{"formula": "SrCaZnSbAs", "sg": "Cmc21", "case": "(010) surface, ending in Sr over As, from the bulk band edges", "xc": "r2SCAN+rVV10", "ionization energy [eV]": 1.90}